Compound, Symmetry, Case, Theory, Interatomic distance for the most elongated Al–Al neighbor pair under 0% tensile strain [angstrom], Interatomic distance for the most elongated Al–Al neighbor pair under 1% tensile strain [angstrom], Interatomic distance for the most elongated Al–Al neighbor pair under 2.5% tensile strain [angstrom], Interatomic distance for the most elongated Al–Al neighbor pair under 5% tensile strain [angstrom], Interatomic distance for the most elongated Al–Al neighbor pair under 7.5% tensile strain [angstrom], Interatomic distance for the most elongated Al–Al neighbor pair under 10% tensile strain [angstrom]
Al3Sc, Pm-3m, "L12 structure, under a constant hydrostatic pressure of 4 GPa, in tension along [111], other stresses relaxed, stress and strain counted from the hydrostatic state", DFT (r2SCAN), 2.850, 2.867, 2.894, 2.939, 2.985, 3.032